DFT results

At the LDA level, Ir₄Pd₃Au₃ [Pmmn, orthorhombic] (2/2 SL) shows a density of states within about 0.4 eV of the Fermi energy of 1.255 states/eV per atom.
According to rSCAN, Ge₃Sn [P3m1, trigonal] has a density of states within about 0.4 eV of the Fermi energy of 0.080 states/eV per atom.
According to GFN1-xTB (tight binding), NbMoSe2S2 [P-6m2] (4 + 4 superlattice) (remark: doubtful: it relaxed to a cell whose proportions differ from the given one's by over 8%) has a density of states within about 0.4 eV of the Fermi energy of 0.515 states/eV per atom.
According to RPBE, Mg3In3Ge2 [Pm] has a density of states within about 0.4 eV of the Fermi energy of 0.396 states/eV per atom.